Task: estimate the HSE06 at r2SCAN's lattice result for the point defect B_Si in 4H-silicon carbide (4H polytype, charge -1, C3v symmetry, local vibrational mode: the 2nd highest of 3, 2-fold degenerate, in a phonon gap) (remark: its lab check passed, but had no case like this).
Answer: harmonic vibrational frequency 692 cm^-1